First-principles data

crystal & symmetry & system & method & electron affinity [eV] \\
\hline
thenardite (Na2SO4) & Fddd & (010) surface, 7.3 Å film & DFT (PBEsol) & 2.0 \\